DFT results

amorphous In-Zn oxide (In:Zn = 1:3), Zn atom (bonded to 5 O at 2.03 to 2.24 Å), defect-free, quenched sample 3; r2SCAN with semicore states (remark: such values missed their lab check; a learned potential made the glass); nuclear quadrupole coupling constant C_Q of ⁶⁷Zn: 19.1 MHz
fcc Cu Σ3 (331)/(5 5 11) [1-10] asymmetric tilt grain boundary; PBEsol (remark: the same calculation in r2SCAN missed its lab check); GBE (grain boundary energy): 0.348 J/m²
vacant O site near the boundary between non-crystalline SiO2 and non-crystalline InGaZnO4, distance from interface 2 into the amorphous InGaZnO4: 1.2 Å; r2SCAN (remark: one site in one model; shallow levels aren't counted; includes a wider rearrangement of the stack; a lower structure may be missing); energetically favored charge state with the Fermi level at the top of the valence band of amorphous InGaZnO4: 2 e; q(EF = E_CBM), a-InGaZnO4: 0.00 e
the reaction cyclo[CCCH2CHCHCCH2CH]* + O* → cyclo[CCCH2CHCHCCHCH]* + OH* on Rh(111); harmonic transition-state theory on rev-vdW-DF2 (remark: this method missed its lab check on barriers); log10 of the forward rate coefficient in s⁻¹ per surface site at 200 °C, for unit coverages of the reactants: 2.4; log10 of the forward rate coefficient in s⁻¹ per surface site at 300 °C, for unit coverages of the reactants: 4.3; log10 of the forward rate coefficient in s⁻¹ per surface site at 400 °C, for unit coverages of the reactants: 5.7; log₁₀(k_−1/s⁻¹), reverse step, per site with θ = 1 for each reacting adsorbate, T = 300 °C: 3.3
dissociation of cyclo[CH(SiCl)CHCHCHCH]* into cyclo[CH(Si)CHCHCHCH]* and Cl* on Si-terminated C54-TiSi2(111); optB88-vdW//rev-vdW-DF2 (remark: not checked against measurements); reaction energy for separately adsorbed reactants and products: 0.26 eV
non-crystalline In–Ga–Zn oxide with [In]:[Ga]:[Zn] = 5:1:6, In atom (bonded to 5 O; to 6 O without the defect; 3.35 Å from the defect) at an O vacancy (charge +2; the missing O was bonded to 2 In and 1 Ga; nearest metals In at 2.2 Å, Ga at 2.5 Å, Zn at 3.2 Å, Zn at 3.3 Å and In at 3.3 Å); r2SCAN (remark: not checked against measurements; a learned potential made the glass; includes a lasting rearrangement of the glass; without the cell's charged background, about 0.2 eV higher per unit of positive charge; with the core hole its sign may differ); initial-state chemical shift of the In 1s binding energy from its mean in the defect-free film: 0.11 eV; change in the atom's initial-state In 1s binding energy on introducing the defect: -0.42 eV
gas-phase reaction AlH2(CH2CHCH2) → AlH + CH3CHCH2; ωB97M(2)//PBE0-D3(BJ) (remark: the same calculation in ωB97M-V missed its lab check); molar reaction enthalpy at 298 K: 126.6 kJ/mol
titanium nitride (TiN) in Fm-3m, O trapped at a vacancy of Ti; r2SCAN (remark: not checked against measurements); log10 of the vacancy concentration per host atom required to trap 50% of the O at 100 °C: -11.9; log10 of the vacancy concentration per host atom required to trap 50% of the O at 400 °C: -7.1; log10 of the vacancy concentration per host atom required to trap 50% of the O at 800 °C: -4.9
IrH(CO)2(ads) → Ir(CO)2(ads) + H(ads) on the Ir(111) surface; harmonic transition-state theory on optB88-vdW//rev-vdW-DF2 (remark: the same calculation in rev-vdW-DF2 missed its lab check on barriers); log10 kf(200 °C) in s⁻¹: 10.7; log10 kf(300 °C) in s⁻¹: 11.0; log10 kf(400 °C) in s⁻¹: 11.2; log₁₀(k_−1/s⁻¹), reverse step, per site with θ = 1 for each reacting adsorbate, T = 300 °C: 10.8
Ga2O3 (amorphous), O atom (bonded to 3 Ga; 3.45 Å from the defect) at interstitial H (charge -1; as a hydroxyl; nearest metals Ga at 2.4 Å, Ga at 2.5 Å, Ga at 2.5 Å, Ga at 2.6 Å and Ga at 2.7 Å); r2SCAN (remark: not checked against measurements; a learned potential made the glass; metals trap two of the electrons, and in HSE06 such forms are almost never as stable as charge +1; includes a lasting rearrangement of the glass; without the cell's charged background, about 0.2 eV higher per unit of positive charge; with the core hole its sign may differ); initial-state chemical shift of the O 1s binding energy from its mean in the defect-free film: 0.05 eV; change in the atom's initial-state O 1s binding energy on introducing the defect: -0.30 eV
Hf0.5Zr0.5O2:Sr (Pca2₁, 3.12% cation-site substitution, 1.56% of O sites vacant for charge balance), (001) film, +1% biaxial strain, Zr16Hf15SrO63 SQS cell, single domain, axis 1 = long axis, axis 3 ∥ P (fluorite reference); r2SCAN+rVV10 (remark: not checked against measurements); elastic stiffness coefficient c11 (Voigt notation): 326 GPa; elastic stiffness coefficient c22 (Voigt notation): 368 GPa; elastic stiffness coefficient c33 (Voigt notation): 358 GPa; elastic stiffness coefficient c23 (Voigt notation): 114 GPa; elastic stiffness coefficient c13 (Voigt notation): 96 GPa; elastic stiffness coefficient c12 (Voigt notation): 116 GPa
antipolar Pbca-ZrO2 with 6.25% of the host cations replaced by aluminum and 1.56% of the oxygen sites left vacant to compensate, in-plane lattice fixed to the polar phase's (001) plane at +2% biaxial strain, most stable orientation of this phase, one Zr30Al2O63 special quasirandom structure; r2SCAN+rVV10; mean Bader charge on Al atoms: 2.58 e; mean Bader charge on Zr atoms: 2.68 e; mean Bader charge on O atoms: -1.36 e
gaseous CFCl2, name: dichlorofluoromethyl radical; binary-encounter-Bethe (BEB) theory on Hartree-Fock orbitals with an ωB97M-V threshold (remark: not checked against measurements); ⟨σ_ion v⟩ for Maxwellian electrons at kT_e = 2 eV: 1.4e-16 m³/s; ⟨σ_ion v⟩ for Maxwellian electrons at kT_e = 3 eV: 1.2e-15 m³/s; ⟨σ_ion v⟩ for Maxwellian electrons at kT_e = 5 eV: 8.5e-15 m³/s; ⟨σ_ion v⟩ for Maxwellian electrons at kT_e = 10 eV: 5e-14 m³/s
non-crystalline In–Ga–Zn oxide with [In]:[Ga]:[Zn] = 1:4:1, In atom (bonded to 6 O; 2.70 Å from the defect) at interstitial H (charge -1; as a hydroxyl; nearest metals Ga at 2.6 Å, In at 2.7 Å, In at 2.8 Å, In at 2.9 Å and Zn at 2.9 Å); r2SCAN (remark: not checked against measurements; a learned potential made the glass; metals trap two of the electrons, and in HSE06 such forms are almost never as stable as charge +1; includes a lasting rearrangement of the glass; without the cell's charged background, about 0.2 eV higher per unit of positive charge; with the core hole its sign may differ); initial-state chemical shift of the In 1s binding energy from its mean in the defect-free film: -0.47 eV; change in the atom's initial-state In 1s binding energy on introducing the defect: -0.18 eV
monoclinic HfO2(010) between TiN(001) electrodes with 3.7 more O per nm², Hf atom (bonded to 1 N at 1.99 Å and 5 O at 2.04 to 2.36 Å; bonded to the added N; 3.0 Å into the monoclinic HfO2(010) from the electrode's outer plane) at interstitial N (1.7 Å into the monoclinic HfO2(010) from the electrode's outer plane) in a stack; r2SCAN (remark: one small model of the interface; includes a wider rearrangement of the stack); net atomic charge of Hf from Bader analysis of the ground state: 2.61 e; electron gain Δn at the core-hole site (bands within ~1 eV of EF): 0.15
underdense amorphous InGaZnO4 of density 5.24 g/cm³, O atom (neighbours Ga at 1.93 Å (which has 4 O), In at 2.10 Å (5 O), Zn at 2.23 Å (4 O), In at 2.28 Å (5 O)), no defects, quench #4, broadening = 1 eV, energy calibrated to expt. ZnO peak; LAK with a full core hole on r2SCAN geometries (remark: such values missed their lab check; a learned potential made the glass); oxygen K-edge XAS onset (0.25 Mb cross-section threshold): 531.75 eV; absorption-weighted mean photon energy ⟨E⟩ at the O K edge from 528 to 548 eV: 538.37 eV; location of the 1st of 4 maxima in the O K-edge absorption cross-section: 533.1 eV; E_peak (O K-edge XAS, 2nd of 4 peaks): 537.5 eV; O K-edge XAS peak energy E_peak (3rd of 4): 539.8 eV; energy position of peak 4 of 4 in the O K-edge X-ray absorption near-edge structure: 543.0 eV